Within HSE06, Si hopping along O-Si⁴⁺-NH(for O) at a rough Si(001)/SiO2 interface (around 32: Si-O-Si 163° and 128°) at +3.9% strain with charge +2 is found to have a formation energy relative to the equally charged host, with the atom's chemical potential taken in crystalline Si of 2.90 eV, an E_final − E_initial for the jump of -1.20 eV and a migration energy barrier of 0 eV. Within PET-MAD (a learned potential), Ne hopping along O-Si⁴⁺-O at a Si(001)/SiO2 interface, model B (around 16: Si-O-Si 143° and 152°) at +2.0% strain with charge +1 is found to have a formation energy relative to the equally charged host, with the atom's chemical potential taken in crystalline Si of -2.68 eV and a migration energy barrier of 0.171 eV. Within HSE06, an amorphous SiO₂ cell of charge +1 with a single oxygen vacancy and P migrating via Si³⁺–O–Si⁴⁺ (crossing no. 4, θ(Si–O–Si) = 119°) is found to have a formation energy relative to the equally charged host, with the atom's chemical potential taken in crystalline Si of 0.747 eV, an E_final − E_initial for the jump of 0.433 eV and a migration energy barrier of 1.11 eV. Within HSE06, O hopping along O-Si⁴⁺-O at a Si(001)/SiO2 interface, model B (around 16: Si-O-Si 143° and 152°) at +2.0% strain with charge +1 is found to have a formation energy relative to the equally charged host, with the atom's chemical potential taken in crystalline Si of 4.29 eV, an E_final − E_initial for the jump of 0.200 eV and a migration energy barrier of 0.453 eV.